{"compound": "a Si dangling bond (backed by three O) near the interface of SiO2 on Si(110)", "system": "4.3 Å into the amorphous SiO2 from interface 2, total charge 0, reaction: Si-H + H2O → Si-OH + H2", "method": "HISS + transition-state theory with a kT/h prefactor", "remark": "one path at one site in one model; may include a change elsewhere in the stack; the reactants have a lower arrangement; not checked against measurements", "log10(k_f/s⁻¹) with zero-point energy correction at 125 °C": 2.1, "log10(k_f/s⁻¹) with zero-point energy correction at 400 °C": 6.8}